- amorphous InGaZnO$_4$ with a low mass density of 4.75 g cm⁻³, Zn atom (bonded to 3 O; 3.01 Å from the defect) at interstitial H (charge +1; as a hydroxyl; nearest metals In at 2.8 Å, In at 2.8 Å, Ga at 2.8 Å, In at 2.9 Å and Ga at 2.9 Å): LAK on r2SCAN geometries (remark: such values missed their lab check; a learned potential made the glass) zinc-67 quadrupolar coupling C_Q 51.0 MHz
- amorphous SiO2 with 4.1 OH per nm², reaction O-H* + SiMe3(NHSiMe3) → O-SiMe2(NHSiMe3)* + CH4 (first ligand exchange), 1.45 nm² cell: r2SCAN+rVV10 (remark: one patch of a glass that a learned potential made) new Si-O bond length in the product 1.69 Å